When TaAgCo2 (P4/mmm) is calculated with PBEsol, the formation energy is 0.01 eV per atom.
We ran PBEsol on Hf2CN4 (#164) and found that its formation energy is -1.25 eV per atom.
We ran PBEsol on ZnRuAs (P4/nmm) and found that its formation energy is -0.20 eV per atom.
When the tungsten hafnium sulfide WHf3S8 (#187) is calculated with LDA (remark: doubtful: it includes the strain energy of another functional's geometry), the formation energy is -1.32 eV per atom.
We ran PBEsol+D3(BJ) on Sn2Sb2Te4Se (#8) and found that its formation energy is -0.17 eV per atom.
We ran PET-OMAD-S (machine-learned potential) on Ga6N2SbAs3 (P1) and found that its formation energy is -0.19 eV per atom.
We ran PET-MAD-S 1.6 (machine-learned potential) on ZnInGaSe2STe (P1) and found that its formation energy is -0.72 eV per atom.
When the hafnium tin selenide HfSnSe4 (#12) is calculated with rVV10, the formation energy is -0.74 eV per atom.
We ran MS-PBEl on the yttrium iridium phosphide YIrP (#189) (remark: doubtful: it includes the strain energy of another functional's geometry) and found that its formation energy is -1.10 eV per atom.
We ran HSE06 on the cesium barium strontium chloride Cs2BaSrCl6 (#83) and found that its formation energy is -2.47 eV per atom.
When AgCuHgGeTe4 (I-4) is calculated with HSE06, the formation energy is -0.21 eV per atom.
When intermetallic HfScInAl (#139) is calculated with HSE06, the formation energy is -0.36 eV per atom.
We ran OFR2 on Cd3ZnSeTe3 (#25) and found that its formation energy is -0.52 eV per atom.
When TiGeO4 (P21/c) is calculated with PBEsol, the formation energy is -2.41 eV per atom.
When the platinum tin germanide Pt10SnGe (#2) is calculated with PET-OMAD-S (machine-learned potential), the formation energy is -0.19 eV per atom.
We ran SevenNet-0 (machine-learned potential) on Hf2SnAs3 (P-4m2) and found that its formation energy is -0.60 eV per atom.